ZnSiAsP [I2₁2₁2₁] by HSE06 → energy of mixing from ZnSiP2 and ZnSiAs2 in the I-42d structure 8.557 meV/atom
Zn₂Si₂As₃P [C2] by mBEEF → energy of mixing from ZnSiP2 and ZnSiAs2 in the I-42d structure 4.316 meV/atom